First-principles data

CuHg2AlTe4 (I-42m) / r2SCAN meta-GGA / magnetic moment 0.00 Bohr magnetons per atom